Calculated properties

* B2PN, sheet: AM05 (remark: without LO-TO splitting) highest-frequency Γ mode without LO–TO splitting 1273 1/cm
* Ga4AgAu (Pmn2_1): PBE density of states within about 0.4 eV of the Fermi energy 0.327 states/eV per atom